Computed values

In-Ga-Bi compound In2Ga5Bi7 in R3m; MACE-MPA-0 (machine-learned potential) (remark: without LO-TO splitting); highest phonon wavenumber at q = 0 (without LO–TO splitting): 165 cm-1
Ni-Cu-Ag compound NiCuAg in Imma, at 4.5 gigapascals; HSE06; density of states within about 0.2 eV of the Fermi energy: 0.371 states/eV per atom
EuCuTeF in P4/nmm; HSE06; calculated band gap: 2.31 eV
Pd3Se2 (palladium selenide) in R32; HSE06; elastic stiffness c33: 152.3 GPa; elastic stiffness c44: 39.68 GPa; Hill-averaged Poisson ratio: 0.337; polycrystalline longitudinal sound velocity: 4.078 km s⁻¹; transverse elastic wave velocity in the polycrystal: 2.021 km s⁻¹; Debye temperature from elastic wave velocities: 254.1 K
Sr2FeCrSe6 (strontium iron chromium selenide) in Fm-3m; PBEsol; net magnetization: 0.61 Bohr magnetons per atom
La-Pt-Bi compound La3Pt3Bi4 in I-43d; PBEsol; density of states within about 0.4 eV of the Fermi energy: 0.791 states/eV per atom
Sc-Ir compound Sc4Ir3 in R-3m, +0.5% uniaxial strain parallel to [11-20]; HSE06; volume per atom: 18.6 Å³/atom
MgAg2MnO4 (magnesium silver manganese oxide) in P2/m, -0.75% biaxial strain parallel to (001); HSE06; a-axis length: 5.184 Å; lattice parameter b: 2.947 Å; c lattice constant: 6.404 Å; density ρ: 6.360 g/cm3; mean NN distance: 1.961 Å; minimum first-shell distance around Ag: 2.077 Å
Al2SeS in P21/m, in the Ga2SeS lattice; HSE06+D3(BJ); calculated minimum direct band gap: 2.664 eV; directionally averaged hole effective mass (harmonic mean): 0.542 m₀
UNiSn2 in P4/nmm; PBEsol (remark: not the ground state); volume per atom: 20.5 Å³/atom
YScCu2O4 in P-3m1, -2.4% biaxial strain in the (0001) plane; r2SCAN (remark: doubtful); directionally averaged hole effective mass (harmonic mean): 1.621 m₀
K4NiO4 (potassium nickel oxide) in C2/m; PET-OMat-S (machine-learned potential); incompressibility: 28 GPa